With r2SCAN, we obtain for the tantalum-hydrogen pair (Ta_Zr–Hᵢ) in monoclinic ZrO₂ (in the q = 0 charge state) (remark: such values missed their lab check, which had only other elements) an initial-state Zr 3d binding-energy shift from the perfect crystal (one atom 2.7 Å from the defect's centre) of 0.13 eV, an initial-state Zr 3d binding-energy shift from the perfect crystal (one atom 3.1 Å from the defect's centre) of -0.01 eV, an initial-state Zr 3d binding-energy shift from the perfect crystal (one atom 3.6 Å from the defect's centre) of 0.12 eV, an initial-state Zr 3d binding-energy shift from the perfect crystal (one atom 3.7 Å from the defect's centre) of 0.00 eV and an initial-state Zr 3d binding-energy shift from the perfect crystal (mean over 2 atoms 3.8 Å from the defect's centre) of -0.12 eV.